Computed values

- bismuth orthosilicate (Bi4Si3O12) (space group #220): DFT (r2SCAN) ε∞ 3.93, lattice contribution to the static dielectric constant 11.6, real part of the refractive index 1.98, Δn 0.000, below-bandgap Fresnel reflectance 0.108, electronic polarizability volume 32.3 Å³ per formula unit; vs experiment: refractive index 2.05 (eulytine, at 589 nm)